Simulation summary

crystal	space group	case	functional	remark	base-10 logarithm of the solid solubility of phosphorus at 100 °C in atoms per matrix atom	base-10 logarithm of the solid solubility of phosphorus at 400 °C in atoms per matrix atom	base-10 logarithm of the solid solubility of phosphorus at 800 °C in atoms per matrix atom
ditantalum nitride (Ta$_{2}$N)	#162	phosphorus interstitial defect (P$_{i}$), host N forced off its site and replaced there by P, exposed to 1 bar P2 gas, compound formation suppressed	RPBE on rescaled r2SCAN geometries	not checked against measurements; the lowest interstitial has a host atom off its site, which may take a high barrier to reach; in the undisturbed crystal it would dissolve less, bind to vacancies more strongly and perhaps move faster	-28.3	-17.9	-13.1
cobalt (Co)	#225	phosphorus interstitial defect (P$_{i}$), ferromagnetic host, exposed to PH$_{3}$ and H$_{2}$ at 1 bar each, provided no compound precipitates	r2SCAN on rescaled RPBE geometries	not checked against measurements; this functional tends to overestimate metals' moments	-34.5	-18.5	-11.0